Calculated properties

HSE06 gives ordered Mg0.75Zn0.25S (space group P-43m) a theoretical E_gap of 4.14 eV. evGW0 gives chalcopyrite BeGeP2 a theoretical E_gap of 1.89 eV. Measurements on AgInS2 (I-42d) find a band gap of 1.87 eV (chalcopyrite, direct). r2SCAN+rVV10 gives chalcopyrite AgInS2 (space group I-42d) a theoretical E_gap of 0.78 eV. DD-r2SCANH with spin-orbit coupling gives scheelite-type RbReO4 a theoretical E_gap of 7.86 eV. HSE06 gives Mn5PdS8 (space group C2/m) a theoretical E_gap of 0.00 eV. HSE06 predicts that VTe4 (space group P4/mcc) has a theoretical E_gap of 0.24 eV. r²SCAN gives Pd4AuB (space group C2/m) a theoretical E_gap of 0.00 eV. r2SCAN+rVV10 gives LiGdCl4 (space group I4_1/a) a theoretical E_gap of 3.62 eV. rev-vdW-DF2 gives KNO3 (space group R3m) a theoretical E_gap of 2.99 eV. G0W0 with spin-orbit coupling predicts that Sc3GaO6 (space group R-3) has a theoretical E_gap of 7.10 eV. HSE06 gives Mg2GaPN4 (space group Pc) a theoretical E_gap of 4.83 eV. DD-RSH-CAM with spin-orbit coupling gives InAsF6 (space group R-3) a theoretical E_gap of 6.38 eV. G0W0 with spin-orbit coupling gives LiLa(CN2)2 (space group P2_1/m) a theoretical E_gap of 5.07 eV. HSE06 predicts that MgB2O4 (space group P2_1/c) has a theoretical E_gap of 8.13 eV. DD-r2SCANH predicts that Mg6TiO8 (space group Fm-3m) has a theoretical E_gap of 7.10 eV. HSE06 gives Sr4SnN4 (space group P-1) a theoretical E_gap of 1.67 eV. r2SCAN+rVV10 gives YBi3S6 (space group P2_1/m) a theoretical E_gap of 1.41 eV. PBE0 predicts that Ca4IrO6 (space group R-3c) has a theoretical E_gap of 2.13 eV. G0W0 with spin-orbit coupling predicts that MgTeO4 (space group P2/c) has a theoretical E_gap of 4.64 eV. As measured, Cu2ZnSiTe4 (tetragonal, I-42m) has a band gap of 1.47 eV. DD-RSH-CAM with spin-orbit coupling gives kesterite-type Cu2ZnSiTe4 a theoretical E_gap of 1.21 eV. G0W0 with spin-orbit coupling predicts that MgGa2SnN4 (space group Pmn21) has a theoretical E_gap of 2.87 eV. HSE06 gives CaZn2As2 (space group P-3m1) a theoretical E_gap of 1.23 eV. HSE06 gives InSbSe (space group P2_1/m) a theoretical E_gap of 1.10 eV. HSE06 predicts that MgCdTeSe (space group R3m) has a theoretical E_gap of 1.80 eV.